Task: estimate the r²SCAN+rVV10 result for a freestanding ZrO$_{2}$ membrane with (111) faces and 5 cation layers, derived from the polar oIII polymorph (Pca2_1) (polar axis along c, 4 O replaced by NH on each surface per 46 Å² cell) (remark: not checked against measurements; sensitive to the arrangement of H).
Answer: difference in vacuum energy level, positively poled face minus negatively poled face -1.27 eV and IE shift vs. bare film (from bulk E$_{v}$, avg. of both faces) -1.96 eV

Q: What does r²SCAN+rVV10 give for a free-standing (011) film of 5 cation layers cut from polar orthorhombic (Pmn21) HfO2 (indexed on a 3.4 × 5.1 × 3.8 Å cell, with 4 H2O taken up on each face per 43 Å² cell, faces named by its polarization as cut) (remark: not checked against measurements; the film left that phase as it relaxed, and what it became depends on the search; some molecules are loosely bound and turn easily; sensitive to the arrangement of H)?
A: The difference in vacuum energy level, positively poled face minus negatively poled face is 0.90 eV.

Task: estimate the LDA on r²SCAN+rVV10 geometries result for a freestanding Hf$_{0.5}$Zr$_{0.5}$O$_{2}$ membrane with (001) faces and 4 cation layers, derived from the polar oIII polymorph (Pca2_1) (polar c axis, layer-by-layer Hf/Zr ordering, coverage of 2 H$_{2}$O on each face with 1 H⁺ relocated from the positive to the negative face, both per 26 Å²) (remark: not checked against measurements; sensitive to the arrangement of H).
Answer: difference in vacuum energy level, positively poled face minus negatively poled face 0.38 eV